DFT results

With PBEsol+SOC, we obtain for fluorite-type BaF2 a computed E_gap of 6.69 eV. Experimentally, it has a band gap of 10.6 eV.